{"compound": "rhombohedral Cr3InS8Zn2", "space_group": "R-3m", "method": "DFT (r2SCAN)", "shear modulus G [GPa]": 43.3, "elastic modulus [GPa]": 112, "Poisson ratio": 0.29, "D_calc [g/cm³]": 4.16, "bulk modulus [GPa]": 89.4, "universal anisotropic index": 0.31}
{"compound": "orthorhombic La3Mg4Pt4", "space_group": "Immm", "method": "DFT (r2SCAN)", "shear modulus G [GPa]": 23.0, "elastic modulus [GPa]": 62.8, "Poisson ratio": 0.36, "D_calc [g/cm³]": 8.68, "bulk modulus [GPa]": 75.0, "universal anisotropic index": 0.84}